crystal  symmetry  functional  average volume per atom [Å^3/atom]
Ta₃WSe₈  No. 187  vdW-DF2  24.8
MnNi4  I4/m  DFT-r2SCAN  11.1